Cu7Ag (space group P-6m2), +0.75% biaxial strain in the (10-10) plane by r²SCAN => density of states within about 0.2 eV of the Fermi energy 0.329 states/eV per atom, strain energy 0.742 meV per atom, mean in-plane stress (negative in compression) 1.322 GPa
Ni₂Nb (space group P6₃/mmc), biaxial ε_∥ = -2%, (0001) plane by CHGNet 0.3.0 (machine-learned potential) => strain energy 4.875 meV per atom, mean in-plane stress (negative in compression) -2.865 GPa